DFT results

Compound & Space group & Theory & Result \\
\hline
orthorhombic AgSn & Amm2 & r2SCAN meta-GGA & mass density 8.126 g/cm³; average nearest-neighbor distance ⟨d$_{NN}$⟩ 2.798 Å; unit-cell parameter a 3.352 Å; cell length b 12.42 Å; c-axis lattice parameter 6.675 Å; mean Sn-site bond distance (CN = 7) 3.046 Å \\
tetragonal Hf$_{3}$AgCu$_{2}$ & P4/mmm & r2SCAN meta-GGA & mass density 12.12 g/cm³; average nearest-neighbor distance ⟨d$_{NN}$⟩ 2.807 Å; unit-cell parameter a 3.194 Å; c-axis lattice parameter 10.35 Å; mean Ag-site bond distance (CN = 14) 3.128 Å \\